Computed values

Task: estimate the r2SCAN result for SnIBr (Pnma, no. 62).
Answer: formation energy per atom -0.69 eV/atom

Q: What does r2SCAN give for Ba2RbCsF6 (P21/m, no. 11)?
A: The formation energy per atom is -3.59 eV/atom.

Task: estimate the r2SCAN+rVV10 result for AuPdZr (P4/mmm, no. 123).
Answer: formation energy per atom -0.77 eV/atom

Task: estimate the PBE result for ThLa2N3 (I4/mmm, no. 139).
Answer: formation energy per atom -1.40 eV/atom

Q: What does r2SCAN+rVV10 give for UN2 (Fm-3m, no. 225)?
A: The formation energy per atom is -1.61 eV/atom.

Task: estimate the r2SCAN result for In5Zr4N3 (P-3m1, no. 164).
Answer: formation energy per atom -1.03 eV/atom

Q: What does r2SCAN+rVV10 give for Tl3BiO3 (Cm)?
A: The formation energy per atom is -0.84 eV/atom.

Q: What does r2SCAN+rVV10 give for TlLiO2 (R-3m, no. 166)?
A: The formation energy per atom is -1.28 eV/atom.

Q: What does PBE give for Cu2Y (P6/mmm, no. 191)?
A: The formation energy per atom is -0.26 eV/atom.

Task: estimate the r2SCAN result for NiLaGe3 (I4mm, no. 107).
Answer: formation energy per atom -0.64 eV/atom

Task: estimate the PBE result for AuBa (Pm-3m, no. 221).
Answer: formation energy per atom -0.71 eV/atom

Task: estimate the r2SCAN result for Ba3ClF5 (R3m, no. 160).
Answer: formation energy per atom -3.93 eV/atom